DFT results

formula	space group	theory	result	experimental value
Ga$_{3}$Rh(111) slab	P4$_{2}$/mnm, tetragonal	r2SCAN	work function 4.53 eV	-
Rh2O3(II)-type indium oxide	-	HSE06 with spin-orbit coupling where it matters, over all directions	conduction-band effective mass 0.20 m_0	In2O3 (cubic, Ia-3): electron mass = 0.3 m_e